Simulation summary

With RPBE + transition-state theory with a kT/h prefactor, we obtain for an O dangling bond (backed by one Si) near the interface of SiO2 on the polar faces of 4H-SiC (3.3 Å into the amorphous SiO2 from interface 1, the Si face, (0001), of 4H-SiC against SiO2, total charge 0, reaction: O-H → bare O + H on a nearby anion) (remark: one path at one site in one model; not checked against measurements) a log10 of the zero-point-corrected forward rate per second (at 125 °C) of -16.8 and a log10 of the zero-point-corrected forward rate per second (at 400 °C) of -4.5. With HISS + transition-state theory with a kT/h prefactor, we obtain for a Si dangling bond (backed by three Si, a model of the Pb1 centre) near the interface of SiO2 on Si(001) (model 2) (1.1 Å into the Si from interface 2, total charge 0, reaction: Si• + H2 → Si-H + H) (remark: one path at one site in one model; the released atom ends up bonded, not free; the same calculation in HSE06 missed its lab check) a log10 of the zero-point-corrected forward rate per second (at 125 °C) of -1.1, a log10 of the zero-point-corrected forward rate per second (at 400 °C) of 4.8, a log10 of the zero-point-corrected reverse rate per second (at 125 °C) of 4.3 and a log10 of the zero-point-corrected reverse rate per second (at 400 °C) of 8.0. With HSE06 + transition-state theory with a kT/h prefactor, we obtain for a Si dangling bond (backed by two Si and one O) near the interface of HfO2/SiO2 on Si(001) (0.5 Å into the Si from interface 4, the lower (001) face of Si against SiO2, total charge 0, reaction: Si-H + HCl → Si-Cl + H2) (remark: one path at one site in one model; not checked against measurements) a log10 of the zero-point-corrected forward rate per second (at 125 °C) of -0.6, a log10 of the zero-point-corrected forward rate per second (at 400 °C) of 5.1, a log10 of the zero-point-corrected reverse rate per second (at 125 °C) of -4.6 and a log10 of the zero-point-corrected reverse rate per second (at 400 °C) of 2.8. With RPBE + transition-state theory with a kT/h prefactor, we obtain for a near-interface Ge dangling-bond defect backed by one Ge and two Si at SiO2 on relaxed Si0.75Ge0.25(001) (1.4 Å into the Si0.75Ge0.25 from interface 1, total charge 0, reaction: Ge• + H2 → Ge-H + H) (remark: one path at one site in one model; the released atom ends up bonded, not free; the reactants have a lower arrangement; the same calculation in HSE06 missed its lab check) a log10 of the zero-point-corrected forward rate per second (at 125 °C) of -2.6 and a log10 of the zero-point-corrected forward rate per second (at 400 °C) of 4.0. With RPBE + transition-state theory with a kT/h prefactor, we obtain for a regular Al-O bond near the interface of amorphous Al2O3 on amorphous In3GaZn2O8 (2.8 Å into the amorphous Al2O3 from interface 2, total charge 0, reaction: Al-O + H2 → Al-H + H-O) (remark: one path at one site in one model; not checked against measurements) a log10 of the zero-point-corrected forward rate per second (at 125 °C) of 3.4 and a log10 of the zero-point-corrected forward rate per second (at 400 °C) of 7.5. With r2SCAN + transition-state theory with a kT/h prefactor, we obtain for a regular Si–O bond near the a-SiO2/a-InGaZnO4 interface (model 2) (2.1 Å into the amorphous SiO2 from interface 1, total charge 0, reaction: Si-O + HCl → Si-Cl + H-O) (remark: one path at one site in one model; may include a change elsewhere in the stack; not checked against measurements) a log10 of the zero-point-corrected forward rate per second (at 125 °C) of -7.2, a log10 of the zero-point-corrected forward rate per second (at 400 °C) of 1.3, a log10 of the zero-point-corrected reverse rate per second (at 125 °C) of 9.8 and a log10 of the zero-point-corrected reverse rate per second (at 400 °C) of 11.3.